First-principles data

## CaRhAl5 (P4/mmm)
r2SCAN results
real part ε_1 of the complex permittivity for 633 nm light: -4.9
imaginary dielectric function ε_2(633 nm): 30

## NiGaGe (R-3m, no. 166)
r2SCAN results
real part ε_1 of the complex permittivity for 633 nm light: 2.1
imaginary dielectric function ε_2(633 nm): 12

## Rh5Ir2Pt (I4/mmm)
r2SCAN results
real part ε_1 of the complex permittivity for 633 nm light: -35
imaginary dielectric function ε_2(633 nm): 34

## Y3Mg2Ru (Cmmm)
r2SCAN results
real part ε_1 of the complex permittivity for 633 nm light: 0.60
imaginary dielectric function ε_2(633 nm): 20

## YNi4In (Cmmm, no. 65)
r2SCAN results
real part ε_1 of the complex permittivity for 633 nm light: -9.8
imaginary dielectric function ε_2(633 nm): 18

## Y2ScCu (P4mm, no. 99)
r2SCAN results
real part ε_1 of the complex permittivity for 633 nm light: -3.4
imaginary dielectric function ε_2(633 nm): 13

## Y2ZrIn (P4/mmm, no. 123)
r2SCAN results
real part ε_1 of the complex permittivity for 633 nm light: -4.5
imaginary dielectric function ε_2(633 nm): 18

## CaLa2PtAl3Ge2 (Amm2)
r2SCAN results
real part ε_1 of the complex permittivity for 633 nm light: 8.4
imaginary dielectric function ε_2(633 nm): 24

## YPd3Zn9 (C2/m)
r2SCAN results
real part ε_1 of the complex permittivity for 633 nm light: -13
imaginary dielectric function ε_2(633 nm): 11

## CaNbRh2 (P4/mmm, no. 123)
r2SCAN results
real part ε_1 of the complex permittivity for 633 nm light: 10
imaginary dielectric function ε_2(633 nm): 18

## NbMn4Fe (F-43m, no. 216)
r2SCAN results
real part ε_1 of the complex permittivity for 633 nm light: 0.89
imaginary dielectric function ε_2(633 nm): 34

## Ho2CdGe2 (P4/mbm, no. 127)
r2SCAN results
real part ε_1 of the complex permittivity for 633 nm light: 12
imaginary dielectric function ε_2(633 nm): 18

## Rb2NaCdF6 (Fm-3m, no. 225)
r2SCAN results
real part ε_1 of the complex permittivity for 633 nm light: 3.3
imaginary dielectric function ε_2(633 nm): 0.12

## Mg6Ag2Ga (Immm, no. 71)
r2SCAN results
real part ε_1 of the complex permittivity for 633 nm light: -28
imaginary dielectric function ε_2(633 nm): 18

## Sr2ZnBi5 (I4mm, no. 107)
r2SCAN+rVV10 results
real part ε_1 of the complex permittivity for 633 nm light: -16
imaginary dielectric function ε_2(633 nm): 14

## Th3P4-type La3Te4
r2SCAN+rVV10 results
real part ε_1 of the complex permittivity for 633 nm light: 11
imaginary dielectric function ε_2(633 nm): 2.0